Calculated properties

freestanding Hf$_{0.5}$Zr$_{0.5}$O$_{2}$ membrane with (111) faces and 6 cation layers, derived from the polar oIII polymorph (Pca2_1), polar axis c, Hf and Zr in alternate planes, with 1 × (OH⁻ added on the positive face and H⁺ added on the negative face), doped with 1 Si for Hf per 45 Å² cell, dopants in the outermost cation layer at the polarization's positive face by r2SCAN+rVV10 (remark: not checked against measurements) -> avg. effective CN of Si 4.0, mean Si–ligand bond length 1.643 Å, average Bader effective charge of Si 3.20 e, average change in bond vectors far from the dopants 0.01 Å